Relaxed structures from a DFT study of a kink in the step along [1-11] on the (110) surface of W (Im-3m); unreconstructed

They can include metastable forms, forms that only their symmetry keeps from distorting, and reference structures, such as a clean host or a free molecule. Many lattices were held, and may come from another functional.

A slab (87 W atoms), relaxed in PBEsol:
87
Lattice="12.1228 0 0 1.0274 9.2804 0 0 0 24" pbc="T T F"
W 8.736 3.687 6.229
W 6.129 4.249 6.324
W 3.458 4.799 6.457
W 0.797 5.363 6.576
W 10.222 5.88 6.683
W 7.55 6.437 6.807
W 4.882 6.985 6.927
W 2.223 7.541 7.065
W 11.685 8.111 7.203
W 9.024 8.662 7.312
W 6.361 9.213 7.452
W 2.679 0.493 7.591
W 12.13 1.042 7.725
W 9.449 1.633 7.805
W 6.774 2.172 7.905
W 4.112 2.738 8.036
W 1.442 3.301 8.181
W 10.917 3.856 8.291
W 8.216 4.457 8.529
W 5.548 5.025 8.668
W 2.875 5.584 8.801
W 12.328 6.144 8.926
W 9.652 6.712 9.064
W 6.975 7.292 9.215
W 4.302 7.851 9.351
W 1.638 8.411 9.491
W 11.099 8.964 9.626
W 7.413 0.249 9.754
W 4.741 0.82 9.898
W 2.074 1.385 10.029
W 11.52 1.943 10.156
W 8.851 2.498 10.303
W 6.178 3.062 10.444
W 3.506 3.627 10.581
W 0.837 4.188 10.722
W 10.288 4.751 10.866
W 7.607 5.332 11.046
W 4.928 5.892 11.185
W 2.255 6.453 11.328
W 11.707 7.017 11.46
W 9.034 7.583 11.593
W 6.36 8.156 11.727
W 3.691 8.718 11.862
W 0 0 12
W 9.459 0.562 12.138
W 6.79 1.125 12.273
W 4.116 1.697 12.407
W 1.443 2.264 12.54
W 10.895 2.827 12.672
W 8.222 3.389 12.815
W 5.543 3.949 12.954
W 2.862 4.529 13.134
W 12.313 5.093 13.278
W 9.644 5.653 13.419
W 6.972 6.219 13.556
W 4.299 6.782 13.697
W 1.63 7.338 13.844
W 11.076 7.895 13.971
W 8.409 8.46 14.102
W 5.738 9.031 14.246
W 2.051 0.316 14.374
W 11.512 0.869 14.509
W 8.848 1.429 14.649
W 6.175 1.989 14.785
W 3.498 2.569 14.936
W 0.822 3.136 15.074
W 10.275 3.696 15.199
W 7.602 4.256 15.332
W 4.934 4.823 15.471
W 2.233 5.425 15.709
W 11.708 5.979 15.819
W 9.038 6.542 15.964
W 6.376 7.108 16.095
W 3.701 7.648 16.195
W 1.02 8.238 16.275
W 10.471 8.787 16.409
W 6.79 0.067 16.548
W 4.126 0.619 16.688
W 1.466 1.169 16.797
W 10.928 1.74 16.935
W 8.268 2.295 17.073
W 5.6 2.843 17.193
W 2.928 3.4 17.317
W 12.353 3.918 17.424
W 9.692 4.481 17.543
W 7.021 5.031 17.676
W 4.414 5.593 17.771

A slab (70 W atoms), relaxed in PBEsol:
70
Lattice="10.3493 0 0 -3.1289 8.7972 0 0 0 23.9" pbc="T T F"
W 2.777 3.763 6.21
W 5.342 4.385 6.349
W 8.007 5.053 6.509
W 0.3 5.669 6.655
W 2.958 6.296 6.787
W 5.61 6.949 6.941
W -2.061 7.621 7.112
W 0.584 8.255 7.251
W 6.372 0.12 7.433
W 9.041 0.783 7.61
W 1.361 1.441 7.722
W 3.998 2.104 7.848
W 6.633 2.751 8.019
W -1.072 3.42 8.208
W 1.56 4.079 8.41
W 4.224 4.758 8.61
W 6.87 5.417 8.762
W -0.839 6.074 8.944
W 1.807 6.728 9.119
W 4.455 7.395 9.279
W 7.102 8.058 9.438
W -0.595 8.717 9.602
W 5.193 0.572 9.77
W 7.847 1.229 9.954
W 0.143 1.895 10.125
W 2.794 2.543 10.302
W 5.442 3.192 10.47
W 8.085 3.851 10.639
W 0.372 4.515 10.839
W 3.011 5.174 11.015
W 5.66 5.836 11.187
W -2.047 6.493 11.356
W 0.598 7.156 11.531
W 3.246 7.814 11.699
W 5.895 8.467 11.87
W 1.325 0.33 12.03
W 3.975 0.983 12.201
W 6.622 1.642 12.369
W 9.267 2.304 12.544
W 1.561 2.961 12.713
W 4.21 3.623 12.885
W 6.848 4.282 13.061
W -0.865 4.946 13.261
W 1.778 5.605 13.43
W 4.426 6.254 13.598
W 7.078 6.902 13.775
W -0.626 7.568 13.946
W 2.028 8.225 14.13
W 7.815 0.081 14.298
W 0.118 0.739 14.462
W 2.765 1.402 14.621
W 5.414 2.069 14.781
W 8.06 2.723 14.956
W 0.351 3.38 15.138
W 2.996 4.039 15.29
W 5.66 4.718 15.49
W 8.293 5.378 15.692
W 0.587 6.046 15.881
W 3.222 6.693 16.052
W 5.859 7.356 16.178
W -1.82 8.014 16.29
W 0.848 8.678 16.467
W 6.637 0.542 16.649
W 9.282 1.177 16.788
W 1.611 1.848 16.959
W 4.262 2.501 17.113
W 6.921 3.128 17.245
W -0.786 3.744 17.391
W 1.879 4.412 17.551
W 4.443 5.035 17.69

A slab (66 W atoms), relaxed in PBEsol:
66
Lattice="12.1228 0 0 1.0274 9.2804 0 0 0 21.1" pbc="T T F"
W 3.9 0.333 6.265
W 1.289 0.906 6.356
W 10.741 1.453 6.48
W 8.08 2.021 6.594
W 5.38 2.535 6.705
W 2.714 3.101 6.826
W 12.173 3.651 6.944
W 9.51 4.205 7.078
W 6.849 4.768 7.216
W 4.191 5.326 7.324
W 1.526 5.876 7.463
W 10.993 6.433 7.59
W 8.322 6.975 7.725
W 5.653 7.561 7.825
W 2.984 8.097 7.924
W 12.449 8.661 8.045
W 9.771 9.221 8.189
W 6.095 0.493 8.309
W 3.387 1.094 8.564
W 0.718 1.662 8.693
W 10.165 2.219 8.816
W 7.496 2.784 8.936
W 4.826 3.34 9.079
W 2.156 3.922 9.227
W 11.607 4.48 9.357
W 8.944 5.051 9.49
W 6.277 5.608 9.629
W 3.621 6.172 9.754
W 0.945 6.738 9.889
W 10.399 7.305 10.012
W 7.713 7.876 10.184
W 5.047 8.438 10.344
W 2.365 8.998 10.487
W 10.785 0.282 10.613
W 8.103 0.843 10.756
W 5.437 1.405 10.916
W 2.751 1.975 11.088
W 12.205 2.542 11.211
W 9.529 3.108 11.346
W 6.873 3.672 11.471
W 4.206 4.229 11.61
W 1.543 4.8 11.743
W 10.994 5.359 11.873
W 8.324 5.94 12.021
W 5.654 6.497 12.164
W 2.985 7.061 12.284
W 12.432 7.618 12.407
W 9.763 8.187 12.536
W 7.055 8.788 12.791
W 3.379 0.059 12.911
W 0.701 0.62 13.055
W 10.166 1.184 13.176
W 7.498 1.719 13.275
W 4.828 2.306 13.375
W 2.157 2.848 13.51
W 11.624 3.404 13.637
W 8.959 3.954 13.776
W 6.301 4.512 13.884
W 3.64 5.075 14.022
W 0.977 5.63 14.156
W 10.436 6.18 14.274
W 7.77 6.745 14.395
W 5.071 7.259 14.506
W 2.41 7.827 14.62
W 11.861 8.374 14.744
W 9.25 8.948 14.835

A slab (53 W atoms), relaxed in PBEsol:
53
Lattice="10.3493 0 0 -3.1289 8.7972 0 0 0 21" pbc="T T F"
W 7.677 0.56 6.241
W -0.094 1.186 6.382
W 2.563 1.857 6.531
W 5.207 2.481 6.679
W 7.866 3.103 6.807
W 0.163 3.756 6.957
W 2.843 4.429 7.13
W 5.49 5.065 7.27
W 8.151 5.721 7.442
W 0.478 6.387 7.629
W 3.163 7.052 7.742
W 5.799 7.705 7.872
W -1.911 8.354 8.028
W 3.858 0.223 8.21
W 6.487 0.881 8.438
W 9.149 1.554 8.638
W 1.447 2.215 8.787
W 4.091 2.865 8.969
W 6.738 3.523 9.135
W -0.96 4.187 9.29
W 1.691 4.849 9.448
W 4.339 5.512 9.612
W 6.998 6.169 9.77
W -0.698 6.828 9.95
W 1.943 7.494 10.132
W 4.581 8.149 10.344
W 0 0 10.5
W 2.639 0.649 10.656
W 5.278 1.303 10.868
W 7.918 1.969 11.05
W 0.223 2.628 11.23
W 2.882 3.286 11.388
W 5.529 3.949 11.552
W 8.18 4.61 11.71
W 0.482 5.275 11.865
W 3.129 5.932 12.031
W 5.773 6.582 12.213
W -1.928 7.243 12.362
W 0.734 7.916 12.562
W 3.362 8.574 12.79
W 9.131 0.443 12.972
W 1.421 1.092 13.128
W 4.057 1.745 13.258
W 6.743 2.41 13.371
W -0.931 3.076 13.558
W 1.73 3.732 13.73
W 4.377 4.369 13.87
W 7.058 5.042 14.043
W -0.646 5.695 14.193
W 2.013 6.316 14.321
W 4.657 6.941 14.469
W 7.314 7.611 14.618
W -0.456 8.238 14.759
